Formula	System	Functional	Remark	Position of the +2/+1 charge transition level relative to the valence-band maximum of 4H-SiC [eV]
substitutional P on the C sublattice with added H, close to the interface of SiO$_2$ on 4H-SiC(11$\bar{2}$0)	d = 2.1 Å into 4H-SiC from interface 1	r2SCAN	one site in one model; a metastable level in HSE06; includes a wider rearrangement of the stack; its depth differs with its charge; the same calculation in HSE06 missed its lab check	0.77